DFT results

rhombohedral CrNbF$_6$ (R-3) was studied in r²SCAN+rVV10, where its E$_f$ equals -3.07 eV per atom.